Simulation summary

Calculations on the (100) surface of PdZn3 [I4/mmm] (3.8 Å film) with optB88-vdW (remark: doubtful) yield a density of states N(E) averaged over approximately E$_{F}$ ± 0.2 eV of 0.414 states/eV per atom.
Calculations on the Mg$_{6}$Ga$_{2}$N (111) surface [Fm-3m] (14.9 Å film) with MS-PBEl yield a density of states N(E) averaged over approximately E$_{F}$ ± 0.2 eV of 0.441 states/eV per atom.
With DFT (PBEsol), we obtain for the MgPd$_{2}$ (001) surface [Pnma] (4.1 Å film) (remark: doubtful) a density of states N(E) averaged over approximately E$_{F}$ ± 0.2 eV of 0.635 states/eV per atom.
Calculations on the Hf$_{2}$ZnIn (110) surface [P4/mmm] (8.5 Å film) with MS-PBEl yield a density of states N(E) averaged over approximately E$_{F}$ ± 0.2 eV of 0.961 states/eV per atom.
With hybrid DFT (HSE06), we obtain for the Y$_{2}$RuNi (110) surface [P4/mmm] (11.9 Å film) (remark: doubtful) a density of states N(E) averaged over approximately E$_{F}$ ± 0.2 eV of 0.530 states/eV per atom.
With DFT (PBEsol), we obtain for a (101) film of Rh5Al (about 11 Å thick ({331} on the underlying cubic axes), with Cu for the outermost Rh) a density of states N(E) averaged over approximately E$_{F}$ ± 0.2 eV of 1.155 states/eV per atom.
With HISS, we obtain for the CaPtPdGa$_{2}$ (100) surface [P4/nmm] (8.2 Å film) a density of states N(E) averaged over approximately E$_{F}$ ± 0.2 eV of 0.347 states/eV per atom.
Calculations on the (110) surface of Sc2RhPd [P4/mmm] (9.0 Å film) with r2SCAN+SOC yield a density of states N(E) averaged over approximately E$_{F}$ ± 0.2 eV of 0.659 states/eV per atom.
With DFT (PBEsol), we obtain for the Mg$_{2}$Y$_{6}$C (001) surface [C2/m] (5.7 Å film) a density of states N(E) averaged over approximately E$_{F}$ ± 0.2 eV of 1.873 states/eV per atom.
Calculations on the SrAu$_{2}$ZnGa (100) surface [I-4m2] (12.9 Å film) with DFT (r2SCAN) yield a density of states N(E) averaged over approximately E$_{F}$ ± 0.2 eV of 0.432 states/eV per atom.
With DFT (LDA), we obtain for a (110) film of YbIr (about 12 Å thick, with Ag for the outermost Ir) a density of states N(E) averaged over approximately E$_{F}$ ± 0.2 eV of 5.086 states/eV per atom.
With DFT (PBEsol), we obtain for the (010) surface of Y3Sc7 [C2/m] (4.7 Å film) a density of states N(E) averaged over approximately E$_{F}$ ± 0.2 eV of 3.103 states/eV per atom.
With DFT (PBEsol), we obtain for the (110) surface of Pd7Al3 [C2/m] (3.9 Å film) (remark: doubtful) a density of states N(E) averaged over approximately E$_{F}$ ± 0.2 eV of 0.395 states/eV per atom.
With DFT (r2SCAN), we obtain for the (001) surface of Ag2Zn8Ga [C2/m] (19.0 Å film) a density of states N(E) averaged over approximately E$_{F}$ ± 0.2 eV of 0.259 states/eV per atom.
With DFT (r2SCAN), we obtain for a film with its surfaces parallel to the (001) planes of IrNiO$_{4}$ (about 10 Å thick (on the ordered crystal's own axes), with N for the outermost O) a density of states N(E) averaged over approximately E$_{F}$ ± 0.2 eV of 0.309 states/eV per atom, a degree of spin polarisation around E$_{F}$ of 61.33 % and a maximum local spin moment of 0.962 μB.
With HSEsol+SOC, we obtain for the Nb$_{5}$In (110) surface [P4/mmm] (9.6 Å film) a density of states N(E) averaged over approximately E$_{F}$ ± 0.2 eV of 0.817 states/eV per atom.
With DFT (r2SCAN), we obtain for a (0001) film of Cr3N2 (about 7 Å thick, with O for the outermost N) a density of states N(E) averaged over approximately E$_{F}$ ± 0.2 eV of 1.013 states/eV per atom.
With TASK, we obtain for the BaSrMgPd (11-20) surface [R3m] (4.6 Å film) a density of states N(E) averaged over approximately E$_{F}$ ± 0.2 eV of 0.431 states/eV per atom.
With AM05, we obtain for the monoclinic wolframite-type copper tungstate (001) surface (10.0 Å film) (remark: not the ground state) a density of states N(E) averaged over approximately E$_{F}$ ± 0.2 eV of 0.643 states/eV per atom.
With hybrid DFT (HSE06), we obtain for the (11-20) surface of SrCa2Zn2Ga2 [R-3m] (6.7 Å film) a density of states N(E) averaged over approximately E$_{F}$ ± 0.2 eV of 0.652 states/eV per atom.
With r2SCAN+SOC, we obtain for HgBiAs [P3m1] a density of states N(E) averaged over approximately E$_{F}$ ± 0.2 eV of 0.260 states/eV per atom and an average electron speed at the Fermi level of 6.197 10⁵ m/s.
With DFT (LDA), we obtain for the Sc$_{4}$RhPt$_{2}$Zn (10-10) surface [R-3m] (6.6 Å film) a density of states N(E) averaged over approximately E$_{F}$ ± 0.2 eV of 0.785 states/eV per atom.
With DFT (LDA), we obtain for the Zr$_{2}$GaN (11-20) surface [R3m] (8.1 Å film) a density of states N(E) averaged over approximately E$_{F}$ ± 0.2 eV of 0.640 states/eV per atom.
With hybrid DFT (HSE06), we obtain for RhNi [I4$_{1}$/amd] (remark: doubtful: a missing or small moment may come from starting with too little spin, or none) a density of states N(E) averaged over approximately E$_{F}$ ± 0.2 eV of 0.855 states/eV per atom.